{"formula": "layered hexagonal (held flat) ZnS with Mg on 4.17% of the cation sites", "case": "stress-free, one quasi-random Zn46Mg2S48 cell", "xc": "r2SCAN", "remark": "not checked against measurements", "lattice parameter a [Å]": 3.945, "unit-cell edge c [Å]": 5.964}
{"formula": "zinc blende GaN with Li on 12.5% of the cation sites and Ti on 25% of the cation sites", "case": "stress-free, one quasi-random Ga30Ti12Li6N48 cell", "xc": "r2SCAN+rVV10", "remark": "not checked against measurements", "lattice parameter a [Å]": 4.523}
{"formula": "wurtzite GaN with Ca on 8.33% of the cation sites and Ti on 8.33% of the cation sites", "case": "(0001) film at 0% biaxial strain, one quasi-random Ga40Ca4Ti4N48 cell", "xc": "r2SCAN+rVV10", "remark": "not checked against measurements", "lattice parameter a [Å]": 3.239, "unit-cell edge c [Å]": 5.203}
{"formula": "rocksalt CaO with 8 Ca replaced by Zn in a supercell of 16 formula units", "case": "P1, one SQS, σ_ij = 0, pseudocubic frame with a ≤ b ≤ c", "xc": "PBEsol", "remark": "not checked against measurements", "lattice parameter a [Å]": 4.481, "lattice parameter b [Å]": 4.608, "cell parameter along the c axis [Å]": 4.685, "V per formula unit [Å³]": 24.18, "greatest deviation of any interaxial angle from 90° [deg]": 0.5}
{"formula": "Se-doped layered hexagonal ZnO, held flat, with Se on 8.33% of anion sites", "case": "σ = 0, Zn48O44Se4 supercell", "xc": "r2SCAN+rVV10", "remark": "not checked against measurements", "lattice parameter a [Å]": 3.453, "unit-cell edge c [Å]": 4.670}
{"formula": "B1-phase Al0.67Sc0.33N with Mg occupying 4.17% and Hf occupying 4.17% of cation sites", "case": "relaxed lattice parameters and positions (zero stress), one Al28Sc16Hf2Mg2N48 SQS, no configurational averaging", "xc": "PBEsol", "remark": "not checked against measurements", "lattice parameter a [Å]": 4.246}
{"formula": "Al0.75Sc0.25N in the flat-layer P6_3/mmc-type hexagonal structure (planarity imposed), with Mg on 8.33% and Hf on 8.33% of cation sites", "case": "relaxed lattice parameters and positions (zero stress), one Al28Sc12Hf4Mg4N48 SQS, no configurational averaging", "xc": "PBEsol", "remark": "not checked against measurements", "lattice parameter a [Å]": 3.460, "unit-cell edge c [Å]": 4.311}
{"formula": "B1-phase ZnO with Mn occupying 16.7% of cation sites", "case": "relaxed lattice parameters and positions (zero stress), one Zn40Mn8O48 SQS, no configurational averaging", "xc": "r2SCAN", "remark": "not checked against measurements", "lattice parameter a [Å]": 4.296}
{"formula": "8-formula-unit BaTiO3 perovskite supercell with 4 Bi substituted for Ba and 4 Sc for Ti", "case": "Cc (No. 9), one stress-free SQS cell, pseudocubic setting with a ≤ b ≤ c", "xc": "LDA", "remark": "not checked against measurements", "lattice parameter a [Å]": 3.958, "lattice parameter b [Å]": 3.958, "cell parameter along the c axis [Å]": 4.132, "V per formula unit [Å³]": 64.72, "mean interoctahedral B–X–B bond angle [deg]": 163.3, "greatest deviation of any interaxial angle from 90° [deg]": 0.4}
{"formula": "rutile TiO2 with 1 Mg for Ti and 1 O vacancy in 8 formula units", "case": "lowest arrangement found, (110) film clamped to the lattice of IrO2, space group Cm, the ideal rutile cell's axes a ≤ b", "xc": "PBEsol", "remark": "not checked against measurements; for one orientation of the dopants; the film keeps a shear from its dopants' order; its symmetry isn't settled", "lattice parameter a [Å]": 4.495, "lattice parameter b [Å]": 4.495, "cell parameter along the c axis [Å]": 3.155}
{"formula": "Sn", "sg": "I41/amd", "case": "white-tin-type structure", "xc": "r2SCAN", "lattice parameter a [Å]": 5.887, "unit-cell edge length c [Å]": 3.192}
{"formula": "8-formula-unit SrTiO3 perovskite supercell with 6 Ca substituted for Sr and 6 Zr for Ti", "case": "P1, one SQS, σ_ij = 0, pseudocubic frame with a ≤ b ≤ c", "xc": "r2SCAN+rVV10", "remark": "not checked against measurements", "lattice parameter a [Å]": 3.971, "lattice parameter b [Å]": 3.976, "cell parameter along the c axis [Å]": 4.005, "V per formula unit [Å³]": 63.23}